Computed values

formula  space group  system  functional  remark  result
CuAl  C2/m, #12  Al vacancy (V_Al), lattice parameter β = 125 deg  r2SCAN  not checked against measurements; its lowest form is Cu vacancy plus Cu on Al's site; the path runs obliquely to this direction  saddle-point volume minus initial-state volume for a jump along c 4.9 Å^3; ν* (Vineyard), ∥ c 7.6 THz; modulus of the saddle-point imaginary phonon frequency for c-axis migration 3.6 THz
Al₃Ni  Pnma, #62  Ni vacancy (V_Ni)  r2SCAN  not checked against measurements; a lower path may exist  migration volume along a 7.2 Å^3; harmonic transition state theory (hTST) attempt frequency for jumps along a 68 THz; magnitude of the imaginary frequency at the saddle point for migration along a 3.2 THz
Al₂Ti  Cmmm, #65  Ti self-interstitial (Tiᵢ), axes labelled so that a is shorter than b  r2SCAN  not checked against measurements; a lower path may exist; uses lower magnetic states in which it wasn't relaxed  migration volume ΔV_m along [010] 0.9 Å^3; ν_0 (Vineyard), b-axis hop 150 THz; absolute value of the imaginary vibrational frequency of the transition state for the hop along b 2.2 THz
PtAl₂ (platinum dialuminide)  Fm3̄m, #225  Al vacancy (V_Al)  r2SCAN  not checked against measurements  activation volume for migration 1.2 Å^3; ν_0 (Vineyard) 19 THz; modulus of the transition state's imaginary vibrational frequency 2.4 THz
RhSi (rhodium monosilicide)  Pnma, #62  Rh vacancy (V_Rh)  r2SCAN  not checked against measurements; a lower path may exist  migration volume ΔV_m along [010] 5.6 Å^3; ν_0 (Vineyard), b-axis hop 71 THz; absolute value of the imaginary vibrational frequency of the transition state for the hop along b 2.3 THz
Re₂Al  I4/mmm, #139  Re vacancy (V_Re)  r2SCAN  not checked against measurements; the path's top is no true saddle, so the barrier is a little low  saddle-point volume minus initial-state volume for a jump along c 1.4 Å^3; ν* (Vineyard), ∥ c 88 THz; modulus of the saddle-point imaginary phonon frequency for c-axis migration 2.0 THz
IrSi  Pnma  Ir vacancy  r2SCAN  not checked against measurements; the perfect crystal would probably distort at 0 K; a lower path may exist; the crystal distorts easily, so it may depend on the cell  migration volume ΔV_m along [010] 7.5 Å^3; absolute value of the imaginary vibrational frequency of the transition state for the hop along b 1.2 THz
Zr₃Al  Pm3̄m, #221  Zr vacancy (V_Zr)  r2SCAN  not checked against measurements  activation volume for migration -0.3 Å^3; ν_0 (Vineyard) 35 THz; modulus of the transition state's imaginary vibrational frequency 2.0 THz
PdSi (palladium monosilicide)  Pnma, #62  Pd_Si-V_Si pair  r2SCAN  not checked against measurements  migration volume ΔV_m along [010] -1.3 Å^3; ν_0 (Vineyard), b-axis hop 180 THz; absolute value of the imaginary vibrational frequency of the transition state for the hop along b 1.4 THz
W₅Si₃ (pentatungsten trisilicide)  I4/mcm, #140  Si_W-V_W pair  r2SCAN  not checked against measurements; a lower path may exist  migration volume in the basal plane 4.4 Å^3; effective attempt frequency from the Vineyard formula, within the basal plane 90 THz; unstable-mode frequency (magnitude) at the saddle point for a jump in the ab plane 1.9 THz
Pd₂Si (dipalladium silicide)  P6̄2m, #189  Si self-interstitial (Siᵢ)  r2SCAN  not checked against measurements; the crystal distorts easily, so it may depend on the cell  saddle-point volume minus initial-state volume for a jump along c 0.1 Å^3; modulus of the saddle-point imaginary phonon frequency for c-axis migration 0.5 THz
Al₃Y  P6₃/mmc, #194  Y_Al-V_Al pair  r2SCAN  not checked against measurements  saddle-point volume minus initial-state volume for a jump along c 4.1 Å^3; ν* (Vineyard), ∥ c 5.0 THz; modulus of the saddle-point imaginary phonon frequency for c-axis migration 3.7 THz
Os2Al3  I4/mmm  Al on Os's site paired with one Os vacancy  r2SCAN  not checked against measurements; uses lower magnetic states in which it wasn't relaxed  migration volume in the basal plane -0.6 Å^3; effective attempt frequency from the Vineyard formula, within the basal plane 1.3 THz; unstable-mode frequency (magnitude) at the saddle point for a jump in the ab plane 2.2 THz
AuAl₂ (purple gold)  Fm3̄m, #225  Al self-interstitial (Alᵢ)  r2SCAN  not checked against measurements  activation volume for migration 5.8 Å^3; ν_0 (Vineyard) 3.9 THz; modulus of the transition state's imaginary vibrational frequency 3.3 THz
RhAl (rhodium aluminide)  Pm3̄m, #221  V_Rh-V_Al divacancy  r2SCAN  not checked against measurements  activation volume for migration 1.4 Å^3; ν_0 (Vineyard) 110 THz; modulus of the transition state's imaginary vibrational frequency 3.7 THz
Ru2Al3  I4/mmm  Ru vacancy  r2SCAN  not checked against measurements; uses lower magnetic states in which it wasn't relaxed  migration volume in the basal plane 0.9 Å^3; effective attempt frequency from the Vineyard formula, within the basal plane 3.2 THz; unstable-mode frequency (magnitude) at the saddle point for a jump in the ab plane 3.3 THz
NiSi (nickel monosilicide)  Pnma, #62  Si_Ni-V_Ni pair  r2SCAN  not checked against measurements; a lower path may exist  migration volume along a 3.8 Å^3; harmonic transition state theory (hTST) attempt frequency for jumps along a 89 THz; magnitude of the imaginary frequency at the saddle point for migration along a 2.2 THz
Al₈Mo₃  C2/m, #12  Mo self-interstitial (Moᵢ), lattice parameter β = 101 deg  r2SCAN  not checked against measurements; its lowest form is Mo on Al's site plus Al interstitial; a lower path may exist  migration volume along a 5.9 Å^3; harmonic transition state theory (hTST) attempt frequency for jumps along a 1.0 THz; magnitude of the imaginary frequency at the saddle point for migration along a 3.1 THz
TiSi₂ (titanium disilicide)  Cmcm, #63  Ti vacancy (V_Ti)  r2SCAN  not checked against measurements; a lower path may exist  saddle-point volume minus initial-state volume for a jump along c 7.6 Å^3; ν* (Vineyard), ∥ c 430 THz; modulus of the saddle-point imaginary phonon frequency for c-axis migration 1.0 THz
Rh₂Si  Pnma, #62  Rh_Si-V_Si pair  r2SCAN  not checked against measurements; a lower path may exist  migration volume ΔV_m along [010] 7.1 Å^3; ν_0 (Vineyard), b-axis hop 3.7 THz; absolute value of the imaginary vibrational frequency of the transition state for the hop along b 5.4 THz
Ru (ruthenium metal)  P6₃/mmc, #194  bound pair of Ru vacancies  r2SCAN  not checked against measurements  migration volume in the basal plane 0.1 Å^3; effective attempt frequency from the Vineyard formula, within the basal plane 14 THz; unstable-mode frequency (magnitude) at the saddle point for a jump in the ab plane 2.2 THz
NbSi₂ (niobium disilicide)  P6₂22, #180  Si self-interstitial (Siᵢ)  r2SCAN  not checked against measurements  saddle-point volume minus initial-state volume for a jump along c -1.3 Å^3; ν* (Vineyard), ∥ c 18 THz; modulus of the saddle-point imaginary phonon frequency for c-axis migration 3.1 THz
Al₃Ti (titanium trialuminide)  I4/mmm, #139  Al_Ti-V_Ti pair, Strukturbericht D0_22  r2SCAN  not checked against measurements  saddle-point volume minus initial-state volume for a jump along c 5.6 Å^3; ν* (Vineyard), ∥ c 380 THz; modulus of the saddle-point imaginary phonon frequency for c-axis migration 3.7 THz
ScAl  Pm3̄m, #221  Al self-interstitial (Alᵢ)  r2SCAN  not checked against measurements  activation volume for migration 4.1 Å^3; ν_0 (Vineyard) 14 THz; modulus of the transition state's imaginary vibrational frequency 1.8 THz